Computed values

* tetragonal Co2B (space group I4/mcm, No. 140), -0.8% biaxial strain in the (001) plane: AM05+SOC net magnetization 0.64 μB/atom [experimental value: unstrained Co2B (I4/mcm): saturation moment per atom = 0.507 μB (printed per 3d atom)]
* rhombohedral ordered PbSe0.5Te0.5 (space group R-3m, No. 166), +1.5% biaxial strain in the (0001) plane: HISS+SOC ΔE vs. the undeformed cell 3.143 meV/atom, average in-plane stress (σxx + σyy)/2 (tensile > 0) 1.051 GPa
* L12 PdCu3 (space group Pm-3m, No. 221): RPA@r²SCAN formation energy -0.13 eV/atom
* HfTiVN3 (space group Imm2): DFT (PBEsol) a 3.026 Å, length of lattice vector b 4.283 Å, c-axis length 9.105 Å, mass per unit volume 8.988 g/cc, ⟨dNN⟩ 2.092 Å
* Fr3LuF6 (space group I4/m): PET-MAD-S 1.6+D3(BJ) (machine-learned potential) formation energy -3.49 eV/atom
* tetragonal LaAgZnGa2 (space group I-4m2, No. 119): MACE-MPA-0 (machine-learned potential) elastic tensor component C44 39.14 GPa, polycrystalline Poisson's ratio ν (Hill average) 0.301, speed of sound (longitudinal, polycrystalline) 3.966 km s⁻¹, transverse elastic wave velocity in the polycrystal 2.117 km s⁻¹, Debye temperature (elastic) 255.7 K
* trigonal MgZn2SeTe2 (space group P3m1, No. 156): HSE06 hybrid DFT (remark: doubtful: it includes the strain energy of another functional's geometry) formation energy -0.79 eV/atom
* rhombohedral ordered Zn0.75Cd0.25O2 (space group R-3, No. 148): HSE06 hybrid DFT mean atomic volume 10.4 Å³/atom
* CsTl2InCl6 (space group R3): DFT-LDA mean atomic volume 31.9 Å³/atom
* monoclinic In5N2PSbAs (space group Cm, No. 8): PET-MAD-S 1.6 (machine-learned potential) (remark: without LO-TO splitting) highest Γ-point phonon frequency 486 cm-1
* tetragonal Na2RaSiS4 (space group I-42m, No. 121): r2SCAN meta-GGA wavenumber of the lowest-lying optical phonon at the Brillouin zone centre (negative if imaginary) 75.71 cm-1, average ε∞ 3.902, long-wavelength index of refraction (isotropic average) 1.975, optical anisotropy Δn (ne − no) 0.046
* tetragonal Y3Zn2Si (space group P4/mmm, No. 123), on the lattice of Y3Zn2Ga: HSE06 hybrid DFT calculated E_gap 0.00 eV